Calculated properties

Task: estimate the r2SCAN + SOC result for CaAu₂GeSe₂S₂ (C2, #5).
Answer: energy separation of the spin-split valence bands 21 meV, VB spin-splitting coefficient α 0.20 eV Å, CB spin splitting 5 meV and spin-splitting coefficient αCB 0.27 eV Å